Cl2 adsorbed on Si0.5Ge0.5(100) with OH on the Si and H on the Ge of each dimer, on alternate sides of the row, coverage 0.82 per nm², reacted: split into Cl (on Ge) and Cl (on Si), 1 Cl-Cl bond opened | r2SCAN+rVV10 (remark: not checked against measurements; one random arrangement of the alloy; other products may be lower) | adsorption energy with surface reaction, referenced to the gas-phase molecule (exothermic negative) -3.79 eV
GeCl4 on clean monoclinic HfO2(-111), coverage 0.76 per nm², reacted: split into GeCl3 (on Hf and O) and Cl (on Hf), 1 Ge-Cl bond opened | r2SCAN+rVV10 (remark: not checked against measurements; other products may be lower) | adsorption energy with surface reaction, referenced to the gas-phase molecule (exothermic negative) -2.54 eV
InMe3 adsorbed on α-cristobalite SiO2(101) with 4.9 OCH3 per nm², coverage 0.61 per nm², reacted: split into InC2H6 (on O) and C2H6 (with CH3 from the surface, unbound), 1 In-C bond opened | ωB97M-V//r2SCAN+rVV10 (remark: not checked against measurements; other products may be lower) | adsorption energy with surface reaction, referenced to the gas-phase molecule (exothermic negative) -2.35 eV